Simulation summary

## tetragonal Ru$_2$NiB$_2$ in P4/mbm, neutral point defect H$_{\mathrm{i}}$, 40-atom cell
PBEsol results
average DOS within approximately ±0.4 eV of the Fermi level: 0.623 states/eV per atom

## rhombohedral Ba$_6$Os$_2$N$_6$O in R$\bar{3}$
PBEsol results
remark: doubtful
average DOS within approximately ±0.4 eV of the Fermi level: 0.601 states/eV per atom

## (101) tetragonal Cu$_2$ZnI$_4$ surface in I$\bar{4}$2m, 10.6 Å film
PBEsol results
surface energy σ: 0.14 J/m²

## RhCoNi4Al6 in Pmm2, Au substituting for Ni (site 4 of 4), 1 in 8
PET-OMat-S (machine-learned potential) results
substitution energy E$_{sub}$: 0.97 eV

## tetragonal Ir$_3$PtAl$_4$ in P4/mmm
PBEsol results
mean atomic volume: 13.7 Å^3/atom

## A15 V$_3$Au in Pm$\bar{3}$n, point defect Fe$_{\mathrm{Au}}$, 1 in 8
rev-vdW-DF2 results
average DOS within approximately ±0.4 eV of the Fermi level: 1.363 states/eV per atom

## monoclinic PbGeI$_4$ in C2/m, two-dimensional (2D) nanosheet, 3 layers
rVV10 results
energy of cleavage: 0.27 J/m²

## AcTlSe2 in R-3m, (10-10) surface, 13.0 Å film
PBEsol results
E$_{vac}$ − E$_{CBM}$: 3.31 eV

## (010) monoclinic MgCd$_4$Se$_5$ surface in Cm, 8.6 Å film
PBEsol results
surface energy σ: 0.36 J/m²

## (0001) trigonal Ti$_6$Bi$_2$N surface in P$\bar{3}$m1, 9.6 Å film
r2SCAN results
calculated band gap: 0.00 eV

## orthorhombic lead(II,IV) oxide in Pbam
HSE06 results
lattice constant a: 7.147 Å
b lattice parameter: 9.946 Å
unit-cell edge length c: 3.439 Å

## B$_2$S$_2$O$_9$, neutral point defect Va$_{\mathrm{O}}$ (site 5 of 5) in a sheet, 52-atom cell, from the pure elements
PBEsol results
defect formation energy: 1.89 eV